Computed values

When Al on Mg's site in CaMg2Bi2 [P-3m1] is calculated with DD-RSH-CAM (remark: further charges may be stable), the (-1/+1) transition level above the valence band is 0.93 eV and the (-1/+1) transition level below the conduction band is 0.27 eV.